{"compound": "tetragonal La3WN5 (lanthanum tungsten nitride)", "space_group": "I4/mcm, no. 140", "method": "r2SCAN", "D_calc [g/cm3]": 7.82, "E_coh per atom [eV/atom]": 6.29}
{"compound": "orthorhombic CoMnO2 (cobalt manganese oxide)", "space_group": "Pna2_1, no. 33", "method": "r2SCAN+U+rVV10", "D_calc [g/cm3]": 4.85, "decomposition energy (negative if stable) [meV/atom]": 40}
{"compound": "monoclinic La2Sc3Ta4N11 (lanthanum scandium tantalum nitride)", "space_group": "C2/m, no. 12", "system": "no spin", "method": "PBE", "D_calc [g/cm3]": 8.72, "E_coh per atom [eV/atom]": 7.02, "density of states at the Fermi level [per eV per atom]": 0.14}
{"compound": "cubic K2SnIrO6 (potassium tin iridium oxide)", "space_group": "Fm-3m, no. 225", "method": "r2SCAN", "D_calc [g/cm3]": 6.41, "decomposition energy (negative if stable) [meV/atom]": 80, "E_coh per atom [eV/atom]": 4.30}